Calculations on Sb replacing Si at the Σ11 (113)[1-10] STGB in fluorite-structure CoSi2 (one solute per 0.94 nm² of GB, occupying the most loosely packed Si site) with r2SCAN meta-GGA (remark: not checked against measurements) yield an E_seg vs. substitutional solute in bulk CoSi2 (E_seg < 0: segregation favored) of -0.51 eV.